DFT results

AgRhAl4Cu4 (P4/m) | DFT (LDA) (remark: doubtful: the cell and its end members may not have kept one structure) | ΔE_mix vs. P4/m RhAl2Cu2 and P4/m AgAl2Cu2 -92.83 meV per atom